DFT results

Cl1 F2 Ge1 K1 in P2₁/m, (010) face, 11.7 Å slab | DFT-HSE06 | calculated min. direct gap: 4.801 eV